amorphous In-Ga oxide (In:Ga = 1:2), O atom (bonded to 2 In and 1 Ga at 1.83 to 2.26 Å), defect-free, quenched sample 4
functional: r2SCAN
remark: such values missed their lab check; a learned potential made the glass
quadrupole coupling C_Q of ¹⁷O: 6.37 MHz
field-gradient asymmetry η: 0.24

amorphous GaZnO_x (Ga/Zn = 1/2), O atom (bonded to 1 Ga and 3 Zn; to 1 Ga and 2 Zn without the defect; 2.78 Å from the defect) at an O vacancy holding two H (charge 0; as two H on metals; the missing O was bonded to 1 Ga and 3 Zn; nearest metals Zn at 2.0 Å, Ga at 2.2 Å, Zn at 2.3 Å, Zn at 2.3 Å and Ga at 3.3 Å)
functional: HSE06 on r2SCAN geometries
remark: such values missed their lab check; a learned potential made the glass; the sign means little, as η is near 1
quadrupole coupling C_Q of ¹⁷O: -3.32 MHz

amorphous InZnO_x (In/Zn = 2/1), O atom (bonded to 1 In and 3 Zn; 2.74 Å from the defect) at interstitial H (charge -1; as a hydroxyl; nearest metals Zn at 2.4 Å, In at 2.5 Å, Zn at 2.8 Å, Zn at 2.8 Å and Zn at 2.9 Å)
functional: HSE06 on r2SCAN geometries
remark: such values missed their lab check; a learned potential made the glass; it may ionize in a larger cell; metals trap two of the electrons, and in HSE06 such forms are almost never as stable as charge +1; includes a lasting rearrangement of the glass
quadrupole coupling C_Q of ¹⁷O: 2.73 MHz

amorphous In-Ga oxide (In:Ga = 3:1), O atom (bonded to 3 In; 3.56 Å from the defect) at interstitial H (charge -1; as H on metal; nearest metals Ga at 1.6 Å, In at 2.4 Å, In at 3.1 Å, In at 3.3 Å and Ga at 3.6 Å)
functional: HSE06 on r2SCAN geometries
remark: such values missed their lab check; a learned potential made the glass; usually not the lowest form at this charge; includes a lasting rearrangement of the glass
quadrupole coupling C_Q of ¹⁷O: 5.56 MHz

amorphous mixed oxide of indium, gallium and zinc in the atomic proportions 3:2:1, O atom (bonded to 2 In and 1 Ga; 3.81 Å from the defect) at interstitial H (charge +1; as a hydroxyl; nearest metals Ga at 2.4 Å, In at 2.6 Å, Ga at 2.7 Å, Ga at 3.1 Å and Ga at 3.2 Å)
functional: HSE06 on r2SCAN geometries
remark: such values missed their lab check; a learned potential made the glass; includes a lasting rearrangement of the glass
quadrupole coupling C_Q of ¹⁷O: 4.69 MHz

amorphous In-Ga-Zn oxide (In:Ga:Zn = 1:2:1), O atom (bonded to 2 Ga and 1 Zn; 3.55 Å from the defect) at interstitial H (charge -1; as H on metal; nearest metals Zn at 1.6 Å, Zn at 1.8 Å, Zn at 2.9 Å, In at 3.3 Å and Ga at 3.5 Å)
functional: LAK on r2SCAN geometries
remark: such values missed their lab check; a learned potential made the glass; usually not the lowest form at this charge; includes a lasting rearrangement of the glass
quadrupole coupling C_Q of ¹⁷O: 3.72 MHz

amorphous GaZnO_x (Ga/Zn = 2/1), O atom (bonded to 2 Ga and 1 Zn at 1.82 to 2.05 Å) (the higher in coupling of 2 such), defect-free, quenched sample 4
functional: r2SCAN
remark: such values missed their lab check; a learned potential made the glass; the sign means little, as η is near 1
quadrupole coupling C_Q of ¹⁷O: 5.01 MHz
field-gradient asymmetry η: 0.97

amorphous In-Ga-Zn oxide (In:Ga:Zn = 2:3:1), O atom (bonded to 1 In, 1 Ga and 1 Zn at 1.89 to 2.07 Å), defect-free, quenched sample 5
functional: r2SCAN
remark: such values missed their lab check; a learned potential made the glass
quadrupole coupling C_Q of ¹⁷O: 4.84 MHz
field-gradient asymmetry η: 0.16

amorphous InGaO_x (In/Ga = 1/5), O atom (bonded to 3 Ga; to 4 Ga without the defect; 2.21 Å from the defect) at an O vacancy holding one H (charge +1; as H on metal; the missing O was bonded to 3 Ga; nearest metals Ga at 1.9 Å, Ga at 2.2 Å, Ga at 2.5 Å, Ga at 3.4 Å and Ga at 3.4 Å)
functional: HSE06 on r2SCAN geometries
remark: such values missed their lab check; a learned potential made the glass; includes a lasting rearrangement of the glass
quadrupole coupling C_Q of ¹⁷O: 5.49 MHz

amorphous InGaZnO4 (cooled at 3 K/ps), O atom (bonded to 2 In and 1 Ga; 2.87 Å from the defect) at interstitial H (charge +1; as a hydroxyl; nearest metals Ga at 2.5 Å, In at 2.7 Å, Ga at 2.9 Å, In at 3.1 Å and Zn at 3.1 Å)
functional: LAK on r2SCAN geometries
remark: such values missed their lab check; a learned potential made the glass
quadrupole coupling C_Q of ¹⁷O: 4.72 MHz

amorphous InZnO_x (In/Zn = 5/1), O atom (bonded to 3 In and 1 Zn; 2.91 Å from the defect) at an O vacancy holding one H (charge -1; as H on metal; the missing O was bonded to 3 In; nearest metals In at 1.7 Å, In at 2.0 Å, In at 2.3 Å, In at 2.9 Å and Zn at 3.4 Å)
functional: r2SCAN
remark: such values missed their lab check; a learned potential made the glass; the structure isn't a minimum in HSE06; it may ionize in a larger cell; metals trap two of the electrons, and in HSE06 such forms are almost never as stable as charge +1
quadrupole coupling C_Q of ¹⁷O: 2.86 MHz
field-gradient asymmetry η: 0.35

amorphous GaZnO_x (Ga/Zn = 1/1), O atom (bonded to 2 Ga and 1 Zn at 1.86 to 1.96 Å), defect-free, quenched sample 7
functional: r2SCAN
remark: such values missed their lab check; a learned potential made the glass
quadrupole coupling C_Q of ¹⁷O: 5.32 MHz
field-gradient asymmetry η: 0.34

amorphous mixed oxide of indium, gallium and zinc in the atomic proportions 2:1:3, O atom (bonded to 3 In and 1 Zn; 2.71 Å from the defect) at an O vacancy holding one H (charge -1; as H on metal; the missing O was bonded to 3 In and 1 Zn; nearest metals In at 2.0 Å, In at 2.1 Å, Zn at 2.4 Å, Zn at 3.2 Å and Zn at 3.2 Å)
functional: r2SCAN
remark: such values missed their lab check; a learned potential made the glass; it may ionize in a larger cell; metals trap two of the electrons, and in HSE06 such forms are almost never as stable as charge +1; includes a lasting rearrangement of the glass
quadrupole coupling C_Q of ¹⁷O: 2.48 MHz
field-gradient asymmetry η: 0.77

amorphous In-Zn oxide (In:Zn = 1:3), O atom (bonded to 1 In and 3 Zn; 3.42 Å from the defect) at an O vacancy (charge +2; the missing O was bonded to 2 In and 1 Zn; nearest metals In at 2.4 Å, In at 2.4 Å, Zn at 2.7 Å, Zn at 3.0 Å and Zn at 3.4 Å)
functional: r2SCAN
remark: such values missed their lab check; a learned potential made the glass
quadrupole coupling C_Q of ¹⁷O: 2.56 MHz
field-gradient asymmetry η: 0.28

amorphous InZnO_x (In/Zn = 1/1), O atom (bonded to 1 In and 2 Zn; 1.91 Å from the defect) at interstitial H (charge -1; as a hydroxyl; nearest metals Zn at 2.5 Å, Zn at 2.5 Å, In at 2.6 Å, In at 2.9 Å and In at 3.1 Å)
functional: r2SCAN
remark: such values missed their lab check; a learned potential made the glass; it may ionize in a larger cell; metals trap two of the electrons, and in HSE06 such forms are almost never as stable as charge +1; includes a lasting rearrangement of the glass
quadrupole coupling C_Q of ¹⁷O: 3.39 MHz
field-gradient asymmetry η: 0.88

amorphous In-Ga-Zn oxide (In:Ga:Zn = 1:4:1), O atom (bonded to 3 Ga; 3.75 Å from the defect) at interstitial H (charge -1; as H on metal; nearest metals Ga at 1.7 Å, Zn at 1.8 Å, Ga at 2.8 Å, Ga at 3.0 Å and Ga at 3.1 Å)
functional: LAK on r2SCAN geometries
remark: such values missed their lab check; a learned potential made the glass; usually not the lowest form at this charge
quadrupole coupling C_Q of ¹⁷O: 5.75 MHz

amorphous mixed oxide of indium, gallium and zinc in the atomic proportions 1:3:2, O atom (bonded to 1 In and 2 Ga; 3.54 Å from the defect) at interstitial H (charge -1; as a hydroxyl; nearest metals Ga at 2.4 Å, Zn at 2.4 Å, In at 2.7 Å, Ga at 3.0 Å and Ga at 3.0 Å)
functional: HSE06 on r2SCAN geometries
remark: such values missed their lab check; a learned potential made the glass; metals trap two of the electrons, and in HSE06 such forms are almost never as stable as charge +1; the sign means little, as η is near 1
quadrupole coupling C_Q of ¹⁷O: 4.25 MHz

amorphous InZnO_x (In/Zn = 1/5), O atom (bonded to 1 In and 3 Zn; 3.47 Å from the defect) at an O vacancy (charge +2; the missing O was bonded to 3 In and 1 Zn; nearest metals In at 2.3 Å, In at 2.4 Å, In at 2.7 Å, Zn at 2.8 Å and Zn at 3.2 Å)
functional: r2SCAN
remark: such values missed their lab check; a learned potential made the glass
quadrupole coupling C_Q of ¹⁷O: -2.73 MHz
field-gradient asymmetry η: 0.41

amorphous In-Ga-Zn oxide (In:Ga:Zn = 3:1:1), O atom (bonded to 3 In and 1 Zn at 1.87 to 2.27 Å), defect-free, quenched sample 7
functional: r2SCAN
remark: such values missed their lab check; a learned potential made the glass
quadrupole coupling C_Q of ¹⁷O: 2.69 MHz
field-gradient asymmetry η: 0.87

amorphous In-Ga-Zn oxide (In:Ga:Zn = 1:3:6), O atom (bonded to 2 Ga and 2 Zn; 3.44 Å from the defect) at an O vacancy (charge 0; the missing O was bonded to 1 Ga and 3 Zn; nearest metals Ga at 1.6 Å, Zn at 1.7 Å, Zn at 1.8 Å, Zn at 2.7 Å and Zn at 3.0 Å)
functional: r2SCAN
remark: such values missed their lab check; a learned potential made the glass
quadrupole coupling C_Q of ¹⁷O: 2.09 MHz
field-gradient asymmetry η: 0.38

amorphous GaZnO_x (Ga/Zn = 1/5), O atom (bonded to 4 Zn; 2.66 Å from the defect) at an O vacancy (charge +2; the missing O was bonded to 4 Zn; nearest metals Zn at 2.1 Å, Zn at 2.4 Å, Zn at 2.6 Å, Zn at 3.0 Å and Ga at 3.2 Å)
functional: LAK on r2SCAN geometries
remark: such values missed their lab check; a learned potential made the glass; includes a lasting rearrangement of the glass
quadrupole coupling C_Q of ¹⁷O: -1.23 MHz

amorphous Ga2O3, O atom (bonded to 3 Ga; 2.54 Å from the defect) at an O vacancy (charge +2; the missing O was bonded to 4 Ga; nearest metals Ga at 2.0 Å, Ga at 2.1 Å, Ga at 2.5 Å, Ga at 2.7 Å and Ga at 3.1 Å)
functional: LAK on r2SCAN geometries
remark: such values missed their lab check; a learned potential made the glass
quadrupole coupling C_Q of ¹⁷O: 6.03 MHz

amorphous InGaO_x (In/Ga = 1/1), O atom (bonded to 1 In and 2 Ga; 2.96 Å from the defect) at an O vacancy holding one H (charge +1; as H on metal; the missing O was bonded to 1 In and 2 Ga; nearest metals Ga at 1.9 Å, In at 2.2 Å, Ga at 2.4 Å, Ga at 2.9 Å and Ga at 3.5 Å)
functional: LAK on r2SCAN geometries
remark: such values missed their lab check; a learned potential made the glass
quadrupole coupling C_Q of ¹⁷O: 4.79 MHz

amorphous In-Ga-Zn oxide (In:Ga:Zn = 4:1:1), O atom (neighbours In at 2.09 Å (which has 6 O), In at 2.13 Å (6 O), In at 2.13 Å (6 O); 2.45 Å from the defect) at an O vacancy holding one H (charge -1; as H on metal; the missing O was bonded to 4 In; nearest metals In at 1.6 Å, In at 2.0 Å, In at 2.3 Å, In at 2.7 Å and In at 3.8 Å)
functional: LAK on r2SCAN geometries
remark: such values missed their lab check; a learned potential made the glass; it may ionize in a larger cell; metals trap two of the electrons, and in HSE06 such forms are almost never as stable as charge +1
quadrupole coupling C_Q of ¹⁷O: 4.83 MHz
field-gradient asymmetry η: 0.33